Gd3GaO (space group Pm-3m) (-2.4% uniaxial strain along [001]) was studied in MACE-MPA-0 (machine-learned potential) (remark: not the ground state; without LO-TO splitting), where its maximum zone-center phonon frequency (no LO-TO splitting) equals 389 cm-1.